Calculated properties

Mo(110), with half a layer of O in threefold hollows (2×1), O atom (bonded to H and C; donating an H bond to O) of intact adsorbed CF3COOH, coverage 0.89 per nm² by r²SCAN ΔSCF on r²SCAN+rVV10 geometries (remark: its lab check passed, but had no case like this; at best metastable, as a reacted form is lower) → O 1s binding energy (referenced to the Fermi level, calibrated to one measured line) 533.16 eV
tetragonal (P42/nmc) phase of ZrO$_{2}$ with cation-site Y on 12.5% of cation sites and anion-site F on 6.25% of anion sites, relaxed lattice parameters and positions (zero stress), one Zr$_{28}$Y$_{4}$O$_{60}$F$_{4}$ SQS, no configurational averaging by r²SCAN+rVV10 → effective coordination number around F 3.0, d$_{mean}$(F), bond length 2.248 Å
a-InGaZnO$_{4}$ at a low density of 5.53 g/cm³, In atom (with a share of the trapped electrons; neighbours O at 2.08, 2.27 and 2.52 Å; nearest metal Ga at 2.68 Å; 3.38 Å from the defect) at an O vacancy holding one H (charge -1; as H on metal; the missing O was bonded to 2 In, 1 Ga and 1 Zn; nearest metals Zn at 1.9 Å, Ga at 2.0 Å, In at 2.6 Å, In at 2.8 Å and Ga at 3.2 Å) by r2SCAN (remark: a learned potential made the glass; metals trap two of the electrons, and in HSE06 such forms are almost never as stable as charge +1) → excess s-electron population in the atomic sphere over that of the same atom in the absence of the defect 0.26
[MoO$_{2}$(C$_{6}$H$_{7}$O$_{7}$)(OH)] in water, distorted octahedral, singlet, ligand bound by 1 alcohol O and 2 carboxyl O, protonated at carboxyl O ×3; ligand, in any protonation state: citrate by ωB97M-V/SMD//B3LYP-D4 with no outer waters → E(HOMO) -10.664 eV, LUMO energy (may be a diffuse state) 0.252 eV, continuum-model energy of solvation -171.7 kJ mol⁻¹, electric dipole moment 16.69 D
Sr7Au3 in P63mc, r2SCAN structure by PBEsol → ρλ along the a axis at constant λ 43.4 ×10⁻¹⁶ Ω m², ρλ along the c axis at constant λ 39.2 ×10⁻¹⁶ Ω m², ρ$_{0λ}$ from the directionally averaged conductivity in the constant-mean-free-path approximation 41.9 ×10⁻¹⁶ Ω m²
RuO$_{4}$ adsorbed at the a-Si$_{3}$N$_{4}$ surface with 4.3 nm⁻² NH$_{2}$ and 4.3 nm⁻² NH, undissociated, 0.86 molecules/nm² by r²SCAN+rVV10 (remark: not checked against measurements; a lower magnetic state wasn't used; one small patch, and a learned potential made the glass; the surface is metastable, as it has a lower form; a bond of the surface opens) → E$_{ads}$ (negative for stable adsorption) -1.23 eV
reaction MoH2Cp2(g) + 2 SiHCl3(g) + 2 H2(g) → MoSi2(s) + 2 CpH(g) + 6 HCl(g) by optB88-vdW//rev-vdW-DF2 (remark: this method missed its lab check, putting depositions too far uphill) → ZPE-uncorrected reaction energy (electronic energies only) 3.78 eV, reaction free energy ΔG(T = 200 °C, p$_{i}$ = 1 bar for each gas) 1.70 eV, reaction free energy ΔG(T = 300 °C, p$_{i}$ = 1 bar for each gas) 1.26 eV, reaction free energy ΔG(T = 400 °C, p$_{i}$ = 1 bar for each gas) 0.83 eV
H-terminated Ge(100)-(2×1) (one H per dimer atom), band of the antisymmetric C-H stretch of CH3 bonded to N (the higher in wavenumber of 2 such; 3 modes per cell) at the reacting site after the step Ge-H* + Hf(NMe2)4 → Ge-Hf(NMe2)3* + HNMe2, 1.3 nm² surface cell by PBEsol (remark: not checked against measurements; the product may have lower forms) → surface-normal component of the infrared intensity per cell 2.8 km/mol
wurtzite-structure AlN containing 16.7 at.% zinc and 16.7 at.% silicon relative to total cations, film orientation (0001), -1% biaxial strain, Al$_{32}$Zn$_{8}$Si$_{8}$N$_{48}$ simulation cell, one quasi-random structure by r²SCAN+rVV10 → density 3.859 g/cm³, effective polar phonon frequency (⊥ c) 656 cm^-1, c-axis effective polar phonon wavenumber 616 cm^-1
elementary step SiH$_{2}$N(CH$_{3}$)$_{2}$* + * → SiHN(CH$_{3}$)$_{2}$* + H* on tetragonal WSi$_{2}$(112) with Si termination by rev-vdW-DF2 (remark: this method missed its lab check) → transition-state energy relative to the adsorbed reactant 0.53 eV
SiF$_{3}$CH$_{3}$(ads) → SiF$_{2}$CH$_{3}$(ads) + F(ads) on the Ir(111) surface by optB88-vdW//rev-vdW-DF2 (remark: not checked against measurements) → reaction energy at infinite separation of the adsorbed species 0.72 eV
reaction CH$_{3}$Cl(g) + e⁻ → CH$_{3}$(g) + Cl⁻(g) by PBE0-D3(BJ)//ωB97X-D3(BJ) (remark: not checked against measurements) → reaction threshold energy from thermochemistry at 0 K 0.02 eV
amorphous indium gallium zinc oxide with an atomic ratio of In:Ga:Zn = 1:3:2, Zn atom (bonded to 4 O at 1.92 to 2.03 Å), quenched, defect-free, sample ID 5 by HSE06 on r²SCAN geometries (remark: such values missed their lab check; a learned potential made the glass) → QCC C_Q for Zn-67 15.6 MHz
amorphous indium gallium zinc oxide with an atomic ratio of In:Ga:Zn = 1:1:2, Zn atom (bonded to 4 O and 1 H; to 4 O without the defect; 2.03 Å from the defect) at an O vacancy holding one H (charge +1; as H on metal; the missing O was bonded to 2 Ga and 1 Zn; nearest metals Ga at 1.7 Å, Ga at 1.9 Å, Zn at 2.0 Å, In at 3.2 Å and Zn at 3.4 Å) by r2SCAN (remark: not checked against measurements; a learned potential made the glass; without the cell's charged background, about 0.2 eV higher per unit of positive charge; with the core hole its sign may differ) → initial-state Zn 1s core-level shift (CLS) from the mean Zn binding energy in the defect-free film 0.35 eV, initial-state chemical shift of the Zn 1s XPS binding energy from the same atom's defect-free value 0.45 eV
anatase TiO2 with 2 W for Ti and 1 Ti vacancy in 8 formula units, lowest arrangement found, stress-free, space group P2, the ideal anatase cell's axes a ≤ b by r²SCAN+rVV10 (remark: not checked against measurements) → a 3.822 Å, b 3.822 Å, lattice constant c 9.328 Å, V/Z 34.05 Å^3, maximum angular distortion of the unit cell from 90° 0.9 deg
hydroxylated monoclinic ZrO2(-111), with 4.5 bridging OH per nm², after replacing 3.0 OH per nm² by F, removal of one surface atom as ZrF4(g), 1.33 nm² cell by HSE06//r²SCAN+rVV10 (remark: not checked against measurements; an upper bound) → ΔE$_{removal}$ at the most favorable site found, with any ligands drawn from the surface 5.26 eV
Ru adatom on freestanding pristine h-BN monolayer, biaxially stretched by 4% by r²SCAN+rVV10 (remark: not checked against measurements) → penetration barrier through the sheet from the landing site 4.48 eV
hexagonal Ru in P6$_{3}$/mmc, Ru-site Pd at the energy barrier top for 1/3[1-100] shear on (0001) by RPBE on r²SCAN geometries (remark: not checked against measurements; the reference site may not be converged) → ΔE$_{seg}$ (site adjacent to the fault plane, nearest position, negative = segregation favored) -0.437 eV
pseudomorphic In$_{0.5}$Ga$_{0.5}$As layer on an InP(001) substrate, As atom (bonded to 2 Ga at 2.49 Å and 2 In at 2.62 Å; 9.6 Å into the In0.5Ga0.5As from the interface) in a stack by HSE06 (remark: one small model of the interface; the alloy is an ordered stand-in) → IAO atomic charge of arsenic in the electronic ground state -0.17 e
HI/TiSi(210) (Si termination, lattice parameters b < c < a) by rev-vdW-DF2 → minimum adsorbate–surface I–Ti distance 2.88 Å, r(I–H) within the adsorbate 1.67 Å
dipolar dissociation (DD) channel e⁻ + TiCl$_{3}$(NCO) → [NCO]⁻ + [TiCl$_{3}$]⁺ + e⁻ (gas phase) by B2GP-PLYP-D3(BJ)//ωB97X-D3(BJ) (remark: not checked against measurements) → reaction threshold energy from thermochemistry at 0 K 9.47 eV
AlMe2(OiPr) adsorbed on bare rutile SnO2(110), coverage 0.78 per nm², reacted: split into AlC4H10O (on O and Sn) and CH3 (on O), 1 Al-C bond opened by rev-vdW-DF2//r²SCAN+rVV10 (remark: not checked against measurements; electrons probably enter the slab's conduction band, so it's sensitive to the cell and method; depends on the slab's thickness; counts from the monomer, though the vapour can be largely dimers; other products may be lower) → adsorption energy of the reacted state relative to the gas-phase molecule (negative if exothermic) -4.47 eV
rutile TiO2 with 2 Sc for Ti and 1 O vacancy in 8 formula units, lowest arrangement found, (001) film at +2% biaxial strain, space group Imm2, the ideal rutile cell's axes a ≤ b by PBEsol on r²SCAN+rVV10 geometries (remark: not checked against measurements) → average BEC of Ti along a 5.25 e, site-averaged b-axis Born effective charge of titanium 5.25 e, mean titanium Born dynamical charge along c 6.15 e, average BEC of Sc along a 4.06 e, site-averaged b-axis Born effective charge of scandium 4.06 e, mean scandium Born dynamical charge along c 5.01 e
Rh(111) slab with a NH adsorbate layer, supercell area of 1.01 nm² by optB88-vdW//rev-vdW-DF2 (remark: the surface itself rearranges) → ΔE$_{f}$ per adsorbate at 11.9 nm^-2 vs. NH$_{3}$(g) and H$_{2}$(g), mean 0.48 eV, ΔE$_{f}$ per adsorbate at 12.9 nm^-2 vs. NH$_{3}$(g) and H$_{2}$(g), mean 0.57 eV